{"compound": "HfTiZrSn", "space_group": "P4mm", "method": "r2SCAN", "density of states N(E) averaged over approximately EF ± 0.2 eV [states/eV per atom]": 1.263, "average electron speed at the Fermi level [10⁵ m/s]": 2.521, "polarization-averaged intraband plasma energy [eV]": 3.568, "in-plane Drude plasma frequency [eV]": 3.931, "bare c-axis plasma frequency ωp,c [eV]": 2.700, "ρ0λ averaged over transport directions [10⁻¹⁶ Ω m²]": 11.95}
{"compound": "Sc₆O", "space_group": "#162", "method": "PBEsol", "average volume per atom [Å3/atom]": 20.1}
{"compound": "TiTaC₂", "space_group": "#123", "method": "PBEsol", "(ρλ)_ab [10⁻¹⁶ Ω m²]": 9.479, "ρ0λ along c [10⁻¹⁶ Ω m²]": 9.410}
{"compound": "GaAl3As4", "space_group": "Pmm2", "method": "PBEsol", "static dielectric constant κ": 12.4}
{"compound": "SnHgPb₂S₄", "space_group": "#25", "method": "rev-vdW-DF2", "density of states N(E) averaged over approximately EF ± 0.2 eV [states/eV per atom]": 0.128}
{"compound": "Mg2CuAlSe4", "space_group": "I-42m", "method": "r2SCAN", "hole eff. mass (directional harmonic avg.) [m₀]": 0.966}
{"compound": "BaMg2P2O8", "space_group": "R-3", "method": "PBEsol", "remark": "without LO-TO splitting", "highest Γ-point phonon frequency [cm-1]": 1146}
{"compound": "Ti2CoP", "space_group": "Amm2", "method": "HISS", "calculated electronic band gap [eV]": 0.00}
{"compound": "Cu₃AgNi", "space_group": "#160", "method": "HSE06", "calculated electronic band gap [eV]": 0.00}
{"compound": "Y₂O₂Se", "space_group": "#164", "system": "-1% uniaxial strain along [11-20]", "method": "r2SCAN", "remark": "without LO-TO splitting", "highest Γ-point phonon frequency [cm-1]": 465}
{"compound": "GaInK₂H₄", "space_group": "#38", "method": "rSCAN", "ΔEf [eV atom⁻¹]": -0.26}
{"compound": "Na₂RbP", "space_group": "#59", "method": "PBEsol+D3(BJ)", "bulk modulus [GPa]": 17}
{"compound": "AuAgSr₂O₄", "space_group": "#12", "system": "+1% biaxial strain in the (100) plane", "method": "PBEsol", "remark": "without LO-TO splitting", "highest Γ-point phonon frequency [cm-1]": 553}
{"compound": "HfMn₂GeN₄", "space_group": "#8", "method": "HSE06", "remark": "not the ground state", "average volume per atom [Å3/atom]": 15.2}
{"compound": "Mg3Mn3Se4Te2", "space_group": "P3m1", "method": "PBEsol", "remark": "not the ground state", "maximum spin magnetic moment on a single atom [Bohr magnetons]": 4.359}
{"compound": "Al₃Ga₄NP₆", "space_group": "#160", "method": "PET-MAD-S 1.6 (machine-learned potential)", "bulk modulus [GPa]": 89}